First-principles data

Cu<sub>2</sub>AgPS<sub>4</sub> (space group Pmn2<sub>1</sub>), iodine at the sulfur position (IS) (site 2 of 3), on 1 of 16 sublattice sites by PBEsol → computed E<sub>gap</sub> (HOMO-LUMO) 0.050 eV
Cs2TaBr3ClI2 (space group Fmm2, No. 42) by r²SCAN+SOC (remark: doubtful: a missing or small moment may come from starting with too little spin, or none) → D(E) averaged from about 0.4 eV below to about 0.4 eV above E<sub>F</sub> 0.627 states/eV per atom
Hf4GaSi (space group I422) by PET-MAD-S 1.6 (machine-learned potential) → shear modulus (VRH average) 77.35 GPa, modulus of elasticity (Hill average) 189.0 GPa, elastic stiffness constant C<sub>11</sub> 209.5 GPa, elastic stiffness constant C<sub>12</sub> 78.78 GPa, elastic stiffness constant C<sub>13</sub> 63.81 GPa, elastic stiffness constant C<sub>33</sub> 189.4 GPa
La<sub>2</sub>Sb (space group Pnma), (001) facet, d<sub>slab</sub> = 21.0 Å by r²SCAN+SOC → D(E) averaged from about 0.2 eV below to about 0.2 eV above E<sub>F</sub> 1.103 states/eV per atom